[r2SCAN] Nb3C (#12): density = 8.00 g/cm³, energy above competing phases = 28 meV/atom, cohesive energy = 7.14 eV/atom, states at Fermi level = 0.62 per eV per atom
[r2SCAN] Fe13Si2 (P-1), (10-1) surface: surface energy = 2.49 J/m2